the aqueous cleavage of the Zr-O bond of Zr(OSiH3)2(OH)-OSiH3 (a cluster model of a silicate of Zr) by acid hydrolysis with H3O⁺, 3 further explicit waters, etchant at 1 mol/L, hydrolysis by r²SCAN-D4/SMD//B3LYP-D4 (remark: this method missed its lab check; the change with temperature is unreliable; the metal has fewer neighbors than in many solids, so may react far more easily than its film; the metal may hold too few waters; ωB97M-V's barriers on metals are below measured ones; forms with a further bridge, which can be much lower, were left out) → base-10 logarithm of the per-bond Eyring rate in s⁻¹ at 80 °C and an etchant concentration of 1 mol L⁻¹ 5.5, base-10 logarithm of the per-bond Eyring rate in s⁻¹ at 160 °C and an etchant concentration of 1 mol L⁻¹ 7.1
SiH2Cl2* → SiHCl2* + H* on F-precovered, Si-terminated NbSi2(10-12) (16.3 F/nm²), A = 1.53 nm² by RPBE//rev-vdW-DF2 (remark: the layer has a lower arrangement that the search missed; the surface itself rearranges; counts from the reactant's rearranged layer; may include a further rebuilding of the surface; no saddle, and the path may rise further; the top lies below the separated reactants or products) → Ea,app along the proposed path (gas-phase reactant as reference) 1.49 eV
2H-WSe2, substitutional Ti on the W site (Ti_W), total spin moment of 0 μB in the 0 charge state and 1 μB in the -1 charge state by DD-r²SCAN (remark: the spin is unsure; such values missed their lab check) → full width at half maximum of the emission band at 0 K for electron capture at charge 0 0.03 eV, emission linewidth at 0 K for hole capture by the -1 charge state 0.03 eV
H-Ge(111) surface with each top Ge atom singly terminated, etch step (*Ge)3GeCl + Cl2(g) → (*Ge)2GeCl2 + *GeCl (Cl2 breaking the Ge-Ge back bond), in-plane cell area of 1.25 nm² by r²SCAN+rVV10 (remark: not checked against measurements; a ligand bridges two atoms, which the equation doesn't show; other bonds change too) → reaction energy ΔEr (product relative to isolated reactants) -0.51 eV